Simulation summary

Compound; Symmetry; Functional; Result
trigonal Al2SiTe; P-3m1, no. 164; r2SCAN; computed electronic band gap 0.2 eV
orthorhombic Ac4InTe3; Cmmm, no. 65; r2SCAN; volume per atom 39 Å^3/atom